Rb3K3Se4S2 in P-62m by r2SCAN with spin–orbit coupling => valence spin splitting 0.00 meV, conduction spin splitting 0.00 meV
trechmannite (AgAsS2) by r2SCAN with spin–orbit coupling => valence spin splitting 0.00 meV, valence spin splitting coefficient α 0.00 eV Å, conduction spin splitting 0.00 meV, conduction spin splitting coefficient α 0.00 eV Å
CsTaBr6 in F-43m, no. 216 by r2SCAN with spin–orbit coupling => valence spin splitting 0.00 meV, conduction spin splitting 0.00 meV
C26H38Cl2N2O4Ru2 in P-1 by r2SCAN with spin–orbit coupling => valence spin splitting 0.00 meV, valence spin splitting coefficient α 0.00 eV Å, conduction spin splitting 0.00 meV, conduction spin splitting coefficient α 0.00 eV Å